Computed values

With GGA-PBEsol, we obtain for a Ta–N defect pair (TaW–NSe) in 2H-WSe2 (#194) (2H polytype, at the measured lattice, charge 0, Cs symmetry, local vibrational mode: the highest of 4) a harmonic frequency of 609 cm⁻¹. With HSE06 on r2SCAN geometries, we obtain for an O atom (bonded to 2 Ga and 1 Zn; 2.74 Å from the defect) at an O vacancy (charge +2; the missing O was bonded to 1 Ga and 2 Zn; nearest metals Zn at 1.7 Å, Ga at 2.6 Å, Zn at 3.1 Å, Zn at 3.2 Å and Ga at 3.3 Å) in amorphous Ga-Zn-O with Ga:Zn = 1:2 (remark: such values missed their lab check; a learned potential made the glass) a NQCC C_Q for ¹⁷O of 3.40 MHz. With r2SCAN+rVV10//rev-vdW-DF2, we obtain for Al(CH3)2Cl adsorbed on the CH3-precovered (7.9 nm⁻²), Al/Rh-terminated RhAl(110) surface (1.01 nm² of surface per periodic cell) (remark: the same calculation in rev-vdW-DF2 missed its lab check on clean surfaces; it binds differently on the clean surface) an adsorption energy relative to that on the clean surface (positive = destabilized) of 1.13 eV. Calculations on a Ca–Ca defect pair (CaAl–CaAl) in AlN (charge-state-specific ground-state geometry) with HSE (remark: the spin is unsure; not checked against measurements) yield a (+1/0) charge transition level above the VBM at -1.5% hydrostatic volume change of 0.599 eV, a (+1/0) charge transition level above the VBM at +1.5% hydrostatic volume change of 0.605 eV, a (+1/0) charge transition level above the VBM at -2% biaxial strain in the (001) plane of 0.786 eV, a (+1/0) charge transition level above the VBM at +2% biaxial strain in the (001) plane of 0.433 eV, a Fermi level above E_V at which the stable charge state changes between +1 and 0, for the lowest-energy defect orientation at -1% strain under uniaxial stress along [100] of 0.643 eV and a Fermi level above E_V at which the stable charge state changes between +1 and 0, for the lowest-energy defect orientation at +1% strain under uniaxial stress along [100] of 0.573 eV. With r2SCAN+rVV10, we obtain for HfCp(NMe2)3 adsorbed on bare θ-TaN(0001), ending in Ta (molecularly adsorbed at 1.12 per nm²) (remark: partly dissociated, with a bond stretched by over 18%; the surface is metastable, as it has a lower form) a length of the shortest adsorbate-to-surface Hf-Ta bond of 2.98 Å, a length of the shortest adsorbate-to-surface C-Ta bond of 2.11 Å, a largest Hf-C bond length change upon adsorption of 2.428 Å and a largest-magnitude change in C-C bond length on adsorption (signed) of 0.175 Å. Calculations on the band of the bend of SiH bonded to three Si (mixed with the bend of SiH bonded to Ge and two Si; one mode per cell) beside the reacting site before the step SiH2Cl2(g) → SiHCl2* + H* (at two bonded surface atoms (bare Ge and bare Ge)) on H-terminated Si(110) (apart from the reaction site) (cell covering 1.3 square nanometres) with r2SCAN+rVV10 yield a share of the assigned vibration in the band of 75 %. Calculations on Ti(HCl)CpNCl2 adsorbed on N/Ti-terminated TiN(100) with optB88-vdW//rev-vdW-DF2 (remark: the same calculation in rev-vdW-DF2 missed its lab check; some starts fell apart, so it may be short-lived) yield a formation energy referenced to solid Ti and gas-phase CH4, HCl, NH3 and H2 of -0.55 eV. With r2SCAN on r2SCAN+rVV10 geometries, we obtain for an N atom (bonded to 2 C and Zr, and to W of the surface; one of 3 alike) of intact adsorbed Zr(NMe2)4 on adsorbate-free W(110) (θ = 0.88 nm⁻²) (remark: at best metastable, as a reacted form is lower) a Bader atomic charge q(N) in the electronic ground state of -1.29 e, an atoms-in-molecules (AIM) charge on N with the core vacancy present and its charge counted of -1.23 e, an extra electrons in the adsorbate's Bader volumes with the core hole relative to the ground state (overestimate of charge transfer) of 0.61 and a highest minus lowest initial-state N 1s core-level shift (CLS) among like atoms of 0.19 eV. Calculations on a H–La defect pair (H_i–La_Hf) in polar orthorhombic HfO2 (#29) (charge 0, C1 symmetry, local vibrational mode: the highest of 2, mainly a stretch of O-H) with PBEsol at r2SCAN's lattice yield a harmonic frequency of 3357 cm⁻¹. Calculations on the reaction O-BCl(OH)* + H2O → O-B(OH)2* + HCl (co-reactant's ligand exchange; following O-H* + BCl3 → O-BCl2* + HCl and then O-BCl2* + H2O → O-BCl(OH)* + HCl; the grafted B is bonded to one O of the surface) on α-cristobalite SiO2(101) slab with 4.9 single Si–OH groups per square nanometer of surface (calculated in a cell of 1.63 square nanometers) with transition-state theory on r2SCAN+rVV10 (remark: this method missed its lab check on barriers) yield a common logarithm of the reaction rate in s⁻¹ per open site under 1 Torr of reactant gas at 300 °C of 4.8, a common logarithm of the reaction rate in s⁻¹ per open site under 1 Torr of reactant gas at 400 °C of 4.3, a log10 surface reaction rate constant (s⁻¹, from the adsorbed state, 100 °C) of 8.6, a log10 surface reaction rate constant (s⁻¹, from the adsorbed state, 200 °C) of 9.3, a log10 surface reaction rate constant (s⁻¹, from the adsorbed state, 300 °C) of 9.8 and a log10 surface reaction rate constant (s⁻¹, from the adsorbed state, 400 °C) of 10.1. Calculations on the reaction Mg* + 2 iPrOH(g) → Mg vacancy holding 2 H + Mg(OiPr)2(g) at a top Mg atom (originally bonded to 5 O) on pristine MgO(100) surface (simulation cell with a 1.41 nm² cross-section parallel to the surface) with r2SCAN+rVV10 (remark: this method missed its lab check on which materials etch) yield an overall reaction energy per removed atom of 2.81 eV. With r²SCAN, we obtain for an O atom (bonded to 1 In and 2 Ga at 1.82 to 2.05 Å) in amorphous In-Ga-O with In:Ga = 1:5 (pristine, quenched model 8) (remark: such values missed their lab check; a learned potential made the glass) a NQCC C_Q for ¹⁷O of 4.57 MHz and an electric-field-gradient (EFG) asymmetry η of 0.09.